Computed values

At the LAK on r2SCAN geometries level, an O atom (bonded to 2 In and 2 Zn at 2.05 to 2.12 Å) in amorphous In-Zn oxide (In:Zn = 1:1) (defect-free, quenched sample 5) (remark: such values missed their lab check; a learned potential made the glass) shows a C_Q (e²qQ/h) of ¹⁷O of -2.75 MHz.
At the r2SCAN meta-GGA level, an O atom (of a hydroxyl; neighbours Ga at 1.94 Å (which has 4 O), Zn at 2.11 Å (4 O), Zn at 2.14 Å (4 O); H at 0.974 Å; 0.97 Å from the defect) at interstitial H (charge +1; as a hydroxyl; nearest metals Ga at 2.4 Å, Zn at 2.5 Å, Zn at 2.6 Å, Ga at 2.8 Å and Ga at 3.1 Å) in amorphous Ga-Zn-O with Ga:Zn = 2:1 (remark: such values missed their lab check; a learned potential made the glass) shows a C_Q (e²qQ/h) of ¹⁷O of -5.38 MHz and an EFG tensor asymmetry of 0.49.
At the LAK on r2SCAN geometries level, an O atom (of a hydroxyl; neighbours Ga at 1.93 Å (which has 4 O), Zn at 1.95 Å (4 O); H at 0.981 Å; 0.98 Å from the defect) at an O vacancy holding two H (charge +2; as one H on metal and a hydroxyl; the missing O was bonded to 2 Ga and 1 Zn; nearest metals Ga at 1.9 Å, Ga at 2.2 Å, Zn at 2.6 Å, Ga at 3.0 Å and Ga at 3.6 Å) in non-crystalline In–Ga–Zn oxide with [In]:[Ga]:[Zn] = 1:4:1 (remark: such values missed their lab check; a learned potential made the glass; the sign means little, as η is near 1) shows a C_Q (e²qQ/h) of ¹⁷O of -5.80 MHz and an EFG tensor asymmetry of 0.95.
At the HSE06 on r2SCAN geometries level, an O atom (bonded to 3 In and 1 Zn; 3.60 Å from the defect) at an O vacancy holding one H (charge +1; as H on metal; the missing O was bonded to 3 In; nearest metals In at 1.7 Å, In at 2.0 Å, In at 3.3 Å, Zn at 3.5 Å and In at 3.6 Å) in amorphous In-Zn-O with In:Zn = 2:1 (remark: such values missed their lab check; a learned potential made the glass; includes a lasting rearrangement of the glass) shows a C_Q (e²qQ/h) of ¹⁷O of -2.62 MHz.